compound	space group	case	functional	remark	result	expt.
Sn2CdPbSe4	P-1, no. 2	Pb_Se^0 center (next to 2 Cd, 1 Pb and 3 Sn), cell size N_atoms = 32	GGA-PBEsol	-	calculated gap between filled and empty levels 0.000 eV	-
NiCu6Al	P4/mmm	Au substituting for Cu (next to 2 Al, 8 Cu and 2 Ni), 1 in 24	HSE	-	density of states within about 0.4 eV of the Fermi level 0.279 states/eV per atom	-
PtCoW2	I4/mmm, no. 139	-	HSE	-	density of states within about 0.4 eV of the Fermi level 0.422 states/eV per atom	-
Bi2SrS4	Cmcm, no. 63	Cl_S center (next to 4 Bi), 1 of 16 replaced	TM	doubtful: the cell's symmetry or starting geometry may have kept it from a lower structure	calculated widest gap near the Fermi level 0.826 eV; calculated gap between filled and empty levels 0.000 eV	-
W2HfO8	P-3m1, no. 164	two-dimensional (2D) nanosheet, 3-layer slab	TASK	-	calculated band gap 4.86 eV	-
Rb5KBr6	Cm, no. 8	-	r²SCAN	-	volume 40.6 Å³/atom	-
UNCl	P4/nmm	(100) surface, 11.4 Å film	PBEsol+SOC	doubtful	work function 3.15 eV	-
MoRuAl	I4mm	(110) surface, 8.3 Å film	LDA	-	density of states within about 0.2 eV of the Fermi level 0.609 states/eV per atom	-
NaSeAsS	Cc	neutral S-on-Se antisite, 32-atom cell, from the pure elements	r²SCAN+D3(BJ)-ATM	doubtful: it includes the strain energy of another functional's geometry	defect formation energy -0.15 eV	-
Sn2RuY	-	slab cut parallel to the (001) plane, thickness t ≈ 11 Å (ordered-cell indices)	r²SCAN	-	work function 4.15 eV	-
CrI3	-	sheet	HSE	-	ionization energy 6.45 eV	-
Mn8Si	I4/mmm, no. 139	Vac_Mn^0 center (next to 10 Mn and 2 Si), cell size N_atoms = 27	r²SCAN	doubtful	mean outward shift of the defect site's first shell of neighbours -0.073 Å; largest shift of a host atom 0.220 Å	-
GaIrFe6	R-3m, no. 166	-	GGA-PBEsol	-	density of states within about 0.4 eV of the Fermi level 0.857 states/eV per atom; spin polarisation near the Fermi level -16.72 %; largest spin moment on one atom 2.473 μB	-
Al3GaPAs3	P3m1, no. 156	-	TASK	-	calculated widest gap near the Fermi level 2.324 eV; calculated gap between filled and empty levels 2.324 eV	-
Ir2LaGe2(100) surface	P4/nmm, no. 129	d_slab = 8.5 Å	HSE	doubtful: it includes the strain energy of another functional's geometry	surface energy 1.43 J/m2	-
Cu3Na2KP2	R-3m, no. 166	-	PBE0	-	calculated widest gap near the Fermi level 1.995 eV; calculated gap between filled and empty levels 1.995 eV	-
ZnAgPt2Sc4(11-20) surface	R-3m, no. 166	d_slab = 4.7 Å	AM05	-	density of states within about 0.2 eV of the Fermi level 0.888 states/eV per atom	-
Y3Ag2PdSi2Ge	Amm2	-	r²SCAN	-	energy of formation -0.78 eV/atom	-
AuPtFe2	-	slab cut parallel to the (110) plane, thickness of about 8 Å, with substitution of the outermost Au by Ag	GGA-PBEsol	-	net moment 1.60 μB/atom	-
Ti2Pt3Cu3	R32	(10-10) surface, 8.1 Å film	r²SCAN	-	surface energy 1.98 J/m2	-
InAl7P3As5	Cm	neutral As vacancy (site 3 of 5), 48-atom cell, from the pure elements	PET-OMat-S (machine-learned potential)	-	defect formation energy 3.75 eV	-
SnInAu	P4_2/mmc, no. 131	Al_Sn center, 1 of 8 replaced	r²SCAN-L	doubtful: it includes the strain energy of another functional's geometry	substitution energy -0.13 eV	-
BiSn2Cu3	P6_3/mmc, no. 194	In_Sn center, 1 of 12 replaced	SG4	doubtful: it includes the strain energy of another functional's geometry	substitution energy 0.23 eV	-
Pd8Rh(100) surface	I4/mmm, no. 139	d_slab = 8.2 Å	HSE	-	density of states within about 0.2 eV of the Fermi level 1.179 states/eV per atom	-
ZnCd4SSe4	R3m, no. 160	-	r²SCAN+D3(BJ)	-	mean electron mass 0.11 m_e	-
Zn2Cd3S3Se2	Imm2, no. 44	Vac_Cd^0 center (next to 2 S and 2 Se), cell size N_atoms = 30	r²SCAN	-	mean outward shift of the defect site's first shell of neighbours -0.409 Å; largest shift of a host atom 0.826 Å	-
AlYMg(10-10) surface	P-62m, no. 189	d_slab = 6.3 Å	r²SCAN+SOC	-	work function 2.98 eV	-
beta-TaNO	P21/c	-	HSE	-	calculated widest gap near the Fermi level 3.164 eV; calculated gap between filled and empty levels 3.164 eV	band gap 2.5 eV
IrCo2Ni2Al5	P4mm	neutral Ir-on-Ni antisite (next to 8 Al, 1 Co, 1 Ir and 4 Ni), 40-atom cell, from the pure elements	r²SCAN	-	defect formation energy -0.60 eV	-
ScSb5Se3Te6	Cm, no. 8	two-dimensional (2D) nanosheet, 2-layer slab	HSE06+D3	-	calculated smallest direct gap 0.929 eV	-
Zn3Ca2(100) surface	P4/mbm, no. 127	d_slab = 10.6 Å	r²SCAN	doubtful	density of states within about 0.2 eV of the Fermi level 0.608 states/eV per atom	-
RuTiBa2O6	I4/mmm, no. 139	-	HSE	-	largest spin moment on one atom 1.478 μB	-